According to B3LYP-D4/C-PCM, the aqueous reaction GeF3-NHGe(OH)3 + F⁻ (Ge–N cleavage, cluster model of an oxidized Ge nitride surface) (with 3 extra explicit water molecules and 1 M etchant, via an associative route) (remark: this method missed its lab check) has an increase in Gibbs energy at 25 °C across the pair of points setting the barrier in ωB97M-V of 50.3 kJ/mol.
At the B3LYP-D4/C-PCM level, water attack on cluster-modeled SiO2 (Si(OSiH3)F2-OSiH3) with Si-O bond rupture in aqueous solution (1 extra explicit H2O, pure water, associative mechanism) (remark: this method missed its lab check) shows an increase in Gibbs energy at 25 °C across the pair of points setting the barrier in ωB97M-V of 77.7 kJ/mol.